First-principles data

With GGA-PBEsol, we obtain for AlN(110) in F-43m, #216 (9.3 Å thin film) an IP of 5.74 eV. In the lab, AlN (P63mc) shows an ionisation energy of 9.5 eV (air-exposed epitaxial film, unchanged after sputter and anneal, synchrotron ARUPS).
With rev-vdW-DF2, we obtain for InLiSe2(010) in Pna2_1, #33 (12.6 Å thin film) an IP of 6.16 eV.
Calculations on m-HfO2(010) (5.1 Å thin film) with GGA-PBEsol yield an IP of 3.76 eV.
Calculations on the (11-20) surface of ZnSiN2 in R3m (7.7 Å film) with GGA-PBE yield an IP of 5.49 eV.